* CuScTe₂ in No. 160: MACE-MPA-0 (machine-learned potential) formation energy from the elements -0.60 eV per atom
* PbZnBr₂I₂ in No. 12: MACE-MPA-0+D3(BJ) (machine-learned potential) formation energy from the elements -0.98 eV per atom
* ordered In₀.₂Ga₀.₈Sb₀.₆P₀.₄ in No. 44: r²SCAN formation energy from the elements -0.28 eV per atom
* SrCuBiSe₃ in No. 11: r²SCAN formation energy from the elements -0.99 eV per atom
* ordered In₀.₅Ga₀.₅S₀.₇₅Te₀.₂₅ in No. 156: DFT-LDA formation energy from the elements -0.51 eV per atom
* ScTaO4 in I-4m2: MACE-MPA-0 (machine-learned potential) formation energy from the elements -3.37 eV per atom
* NbTi2AlB in P4/mmm: DFT-LDA formation energy from the elements -0.30 eV per atom
* TiWSi in I4mm: MS0 formation energy from the elements -0.23 eV per atom